Task: estimate the r2SCAN meta-GGA result for LaPdSi (space group P63/mmc).
Answer: ΔH_f -0.97 eV atom⁻¹

Q: What does r2SCAN meta-GGA give for Ga8Ni3Y3 (space group C2/m, No. 12)?
A: The ΔH_f is -0.60 eV atom⁻¹.

Task: estimate the r²SCAN+rVV10 result for C3H4ON2S (space group P-1).
Answer: ΔH_f -0.30 eV atom⁻¹

Task: estimate the r2SCAN meta-GGA result for CdPbAgO4 (space group Imma, No. 74).
Answer: ΔH_f -0.79 eV atom⁻¹

Task: estimate the r²SCAN+rVV10 result for ZnTlI3 (space group P1, No. 1).
Answer: ΔH_f -0.67 eV atom⁻¹

Q: What does r2SCAN meta-GGA give for Y2CoSe (space group Cmcm)?
A: The ΔH_f is -1.07 eV atom⁻¹.

Task: estimate the r2SCAN meta-GGA result for Sn3GaNi12 (space group P4/mmm, No. 123).
Answer: ΔH_f -0.16 eV atom⁻¹

Q: What does r²SCAN+rVV10 give for BaTeSe (space group Amm2, No. 38)?
A: The ΔH_f is -1.49 eV atom⁻¹.

Task: estimate the r²SCAN+rVV10 result for NiTa4S8 (space group P-3m1).
Answer: ΔH_f -1.13 eV atom⁻¹

Q: What does r²SCAN+rVV10 give for HfSc3Tl3Te8 (space group R-3m, No. 166)?
A: The ΔH_f is -1.05 eV atom⁻¹.

Task: estimate the r2SCAN meta-GGA result for Na3CmV2O8 (space group P21/c).
Answer: ΔH_f -2.69 eV atom⁻¹

Task: estimate the r2SCAN meta-GGA result for BiAgTeO6 (space group P-31c, No. 163).
Answer: ΔH_f -0.81 eV atom⁻¹

Task: estimate the r2SCAN meta-GGA result for Pt6UY (space group P4/mmm, No. 123).
Answer: ΔH_f -0.99 eV atom⁻¹

Task: estimate the r2SCAN meta-GGA result for Ga4Au2Y (space group Pnma, No. 62).
Answer: ΔH_f -0.51 eV atom⁻¹

Q: What does r2SCAN meta-GGA give for Ni6MoMg (space group P4/mmm, No. 123)?
A: The ΔH_f is -0.07 eV atom⁻¹.

Task: estimate the r2SCAN meta-GGA result for Pd6Ni2Cr (space group Fmmm, No. 69).
Answer: ΔH_f -0.06 eV atom⁻¹

Q: What does r²SCAN+U give for Sr3Ca5Mn8O24 (space group P4/mmm)?
A: The ΔH_f is -2.51 eV atom⁻¹.

Q: What does r2SCAN meta-GGA give for Ru8Y3B6 (space group Fmmm, No. 69)?
A: The ΔH_f is -0.53 eV atom⁻¹.

Q: What does r2SCAN meta-GGA give for Ni4ZrHf2Ge2Si2 (space group Immm, No. 71)?
A: The ΔH_f is -0.84 eV atom⁻¹.

Task: estimate the r²SCAN+U result for CaMnIn4O8 (space group R3m).
Answer: ΔH_f -2.10 eV atom⁻¹

Q: What does r2SCAN meta-GGA give for Mg4Ag (space group I4/mmm)?
A: The ΔH_f is -0.08 eV atom⁻¹.

Task: estimate the r²SCAN+rVV10 result for GdLi3At6 (space group C2, No. 5).
Answer: ΔH_f -1.21 eV atom⁻¹

Q: What does r2SCAN meta-GGA give for TiAt2O7 (space group Cmcm, No. 63)?
A: The ΔH_f is -1.23 eV atom⁻¹.

Task: estimate the r2SCAN meta-GGA result for NaCuTiTeSe2 (space group P21/m).
Answer: ΔH_f -0.99 eV atom⁻¹